Calculated properties

Formula; Theory; Remark; Result
tetragonal CuGaS2(110)/cubic BeSe(110) junction; r2SCAN+rVV10 with HSE06 band edges; -; barrier height for holes going from CuGaS2 to BeSe 0.40 eV
tetragonal AlInP2(112) [zincblende (110)]/tetragonal AlInAs2(112) [zincblende (110)] junction, coincidence cell 2; r2SCAN+rVV10 with dielectric-dependent hybrid r2SCAN band edges; not checked against measurements; "barrier height for holes going from AlInP2 to AlInAs2 -0.55 eV; barrier height for electrons going from AlInAs2 to AlInP2 0.23 eV"
P-4m2 InGaAs2(112) [zincblende (110)] on I-42d CuGaTe2(110), fit 2; HSE06; not checked against measurements; "barrier height for holes going from InGaAs2 to CuGaTe2 -0.25 eV; barrier height for electrons going from CuGaTe2 to InGaAs2 -0.88 eV"
orthorhombic Ba2ZnAs2(010)/orthorhombic SrZnO2(101) junction; r2SCAN+rVV10 with HSE06 band edges; -; "barrier height for holes going from Ba2ZnAs2 to SrZnO2 2.61 eV; barrier height for electrons going from SrZnO2 to Ba2ZnAs2 -0.13 eV"
rock-salt LiH(100)/spinel Co3O4(100) junction; r2SCAN+rVV10 with HSE06 band edges; -; "barrier height for holes going from LiH to Co3O4 1.59 eV; barrier height for electrons going from Co3O4 to LiH 2.35 eV"
cubic CuI(100)/chalcopyrite CuInTe2(001) junction, coincidence cell 3; r2SCAN+rVV10; not checked against measurements; "barrier height for holes going from CuI to CuInTe2 0.18 eV; barrier height for electrons going from CuInTe2 to CuI 1.43 eV"
c-BN(110)/fluorite-type RaF2(110) junction; r2SCAN+rVV10 with HSE06 band edges; -; "barrier height for holes going from BN to RaF2 2.51 eV; barrier height for electrons going from RaF2 to BN 0.50 eV"
zircon-type HfSiO4(101)/orthorhombic CaBr2(010) junction; r2SCAN+rVV10 with HSE06 band edges; -; "barrier height for holes going from HfSiO4 to CaBr2 -0.98 eV; barrier height for electrons going from CaBr2 to HfSiO4 0.43 eV"